First-principles data

Ca2Au4ZnSi3 in No. 115
functional: r²SCAN
shortest Au–Si bond length: 2.41 Å
shortest Au–Zn bond length: 2.56 Å
shortest Ca–Si bond length: 3.26 Å

Y2Ni3PtIn2 in No. 156
functional: r²SCAN
shortest Ni–In bond length: 2.64 Å
shortest Pt–In bond length: 2.72 Å
shortest Y–Ni bond length: 2.78 Å